First-principles data

Task: estimate the HSE06 result for the InAlAsSb (11-20) surface [P3m1, No. 156] (4.3 Å slab).
Answer: computed band gap 2.2 eV

Q: What does HSE06 give for Al3B2As5 [Imm2]?
A: The computed band gap is 1.3 eV.

Q: What does r2SCAN+D3(BJ)-ATM give for the TiMoAl2 (010) surface [Imm2, No. 44] (6.3 Å slab)?
A: The computed band gap is 0.0 eV.

Q: What does HISS give for Hf3Ru2Pd [P4/mmm]?
A: The computed band gap is 0.0 eV.